Simulation summary

HSE gives HfW2O8 (space group C2/m) a calculated direct band gap of 4.98 eV. r²SCAN gives Fe₄CaO₆ (space group Cmcm) a calculated direct band gap of 0.64 eV.